DFT results

[r2SCAN] RuNi6Zn in P4/mmm, #123, neutral nickel vacancy (next to 8 Ni, 2 Ru and 2 Zn), 32-site supercell, all Δμ = 0 relative to the elemental phases (remark: doubtful: the cells may be in different spin or electronic states, so their differences needn't come from the stated change): E_form = -0.1 eV
[HSE06] Ga3PAs2 in Pm, #6, neutral arsenic vacancy (site 1 of 4), 24-site supercell, all Δμ = 0 relative to the elemental phases (remark: doubtful: it includes the strain energy of another functional's geometry): E_form = 3.5 eV
[PBEsol] NbIrNi4 in F-43m, #216, neutral niobium-on-iridium antisite, 24-site supercell, all Δμ = 0 relative to the elemental phases: E_form = -0.1 eV
[optB88-vdW] Ca2Ir2Al3 in C2/m, #12, neutral iridium-on-aluminum antisite (next to 3 Al and 3 Ir), 28-site supercell, all Δμ = 0 relative to the elemental phases (remark: doubtful: it includes the strain energy of another functional's geometry): E_form = 1.4 eV
[PBEsol] RbLaSiC4N8 in I-4, #82, neutral interstitial rubidium, 30-site supercell, all Δμ = 0 relative to the elemental phases: E_form = 1.0 eV
[rev-vdW-DF2] Zr2BTe in P6_3/mmc, #194, neutral tellurium vacancy, 32-site supercell, all Δμ = 0 relative to the elemental phases (remark: doubtful: it includes the strain energy of another functional's geometry): E_form = 3.5 eV
[SevenNet-l3i5+D3(BJ) (machine-learned potential)] ordered Cs0.2Rb0.8F in C2/m, #12, neutral fluorine vacancy (next to 1 Cs and 5 Rb), 30-site supercell, all Δμ = 0 relative to the elemental phases: E_form = 4.6 eV
[PET-OMAD-S (machine-learned potential)] La2Rh4CuSn3 in P-4m2, #115, neutral lanthanum vacancy, 30-site supercell, all Δμ = 0 relative to the elemental phases (remark: doubtful: it relaxed to a cell whose proportions differ from the given one's by over 8%): E_form = 3.8 eV
[PBEsol] Hf10Ga6C in P-31m, neutral Hf vacancy (site 3 of 3), 34-atom cell, from the pure elements: E_form = 4.4 eV
[PBEsol] Mg3CdS2Se2 in Cmm2, neutral Se vacancy, 32-atom cell, from the pure elements: E_form = 3.3 eV
[HSE06] ordered Sn0.5Si0.125Ge0.375 in Pm, #6, neutral silicon-on-germanium antisite (next to 1 Si and 3 Sn), 32-site supercell, all Δμ = 0 relative to the elemental phases (remark: doubtful: it includes the strain energy of another functional's geometry): E_form = 0.1 eV
[TM] CsRb3Cd2Sn2 in Pm, #6, neutral cesium-on-rubidium antisite (site 1 of 3), 32-site supercell, all Δμ = 0 relative to the elemental phases (remark: doubtful: it includes the strain energy of another functional's geometry): E_form = -0.1 eV